{"compound": "α-cristobalite SiO2(101) with 4.9 single silanols per nm²", "system": "etch step (*CH2)2(*O)SiF + H(g) → (*CH2)2SiF• + *OH (H• breaking the Si-O back bond, from the O side; CH2 in place of two of the site's O neighbours), 1.63 nm² cell", "method": "HSE06-D3(BJ)//r2SCAN+rVV10 with a ωB97M-V cluster correction", "remark": "not checked against measurements", "adsorption energy of the pre-reaction complex (negative if exothermic) [eV]": -0.04, "ΔE_rxn from isolated reactants to product [eV]": 1.34}
{"compound": "OH/H-terminated Ge(100)-(2×1), one of each per dimer, with all OH groups on the same side of the dimer row", "system": "reaction O-H* + MgCp2 → O-Mg(C5H5)* + CpH (first ligand exchange), 1.28 nm² surface cell", "method": "r2SCAN+rVV10", "remark": "not checked against measurements", "precursor-state adsorption energy before reaction (negative = bound) [eV]": -1.03, "energy change on going from the separated reactants to the separated products [eV]": -0.60, "E_rxn at the most stable site found (separated products vs. separated reactants) [eV]": -0.72, "energy of reaction from isolated reactants to adsorbed products, before any product desorbs [eV]": -0.95, "desorption energy of the gas-phase product [eV]": 0.34}
{"compound": "H-terminated Si(100)-(2×1) with one H per dimer atom", "system": "reaction Si-H* + Ta(NtBu)(NEt2)3 → Si-Ta(NtBu)(NEt2)2* + HNEt2 (ligand exchange on a hydrogen-ended surface), 1.18 nm² supercell", "method": "rev-vdW-DF2//r2SCAN+rVV10", "remark": "not checked against measurements", "energy of adsorption of the unreacted species (exothermic taken as negative) [eV]": -0.97, "final-state energy with the by-product desorbed, referenced to the isolated reactants [eV]": -0.07, "ΔE from infinitely separated reactants to infinitely separated products for the best of the sites tested [eV]": -0.48, "E(adsorbed products before desorption) − E(separated reactants) [eV]": -0.50, "E_des of the gas-phase product [eV]": 0.43}